Formula  System  Method  Remark  Average absolute ¹⁷O quadrupole coupling constant C_Q for 28 sites [MHz]  Smallest absolute ¹⁷O quadrupole coupling constant C_Q among 28 sites [MHz]  28-site maximum of the magnitude of C_Q = eQV_zz/h for O-17 [MHz]  1σ spread in the magnitude of C_Q(¹⁷O) across 28 sites [MHz]  Unsigned ¹⁷O QCC (C_Q), avg. of the 3 O(2 In, 2 Zn) sites [MHz]  Size of the quadrupole coupling C_Q of ¹⁷O, mean over the 4 sites where it's bonded to 3 In [MHz]
non-crystalline In–Ga–Zn oxide with [In]:[Ga]:[Zn] = 2:1:2  O atom (of those within 4 Å) whose 1s level changes most at interstitial H (charge -1)  LAK on r2SCAN geometries  such values missed their lab check; a learned potential made the glass; some sites aren't minima in HSE06; some sites include a lasting rearrangement of the glass; most sites probably have a lower form  3.65  1.88  5.48  0.99  3.07  4.05